Computed values

PBEsol on r²SCAN geometries gives the recoil ejection of HfCl from the surface of (-111) facet of monoclinic HfO2, bare before replacement of O by 2 Cl at 3.1 nm⁻² (kick away from the surface along its normal, on HfCl as a whole incl. bridging ligands, 4 Hf-O, 1 Hf-Cl and 1 Cl-Hf anchoring bonds, Hf 2.33 Å below the topmost atom, 1.31 nm² cell, 0 K) (remark: not checked against measurements) a frozen-atom removal energy (to take neutral HfCl far away with every atom frozen) of 19.75 eV.
RPBE on r²SCAN geometries gives the recoil ejection of Br from the surface of p(2×2)-reconstructed Si(100) slab (initially adsorbate-free, tilted dimers) with Br added at a surface density of 13.5 nm⁻² (outermost Br atom with 1 Br-Si bond to the surface, recoil along the outward surface normal, 1.18 nm² cell, 0 K) (remark: the same calculation in r2SCAN missed its lab check on differences between elements' cohesive energies) a frozen-atom removal energy (to take neutral Br far away with every atom frozen) of 3.24 eV.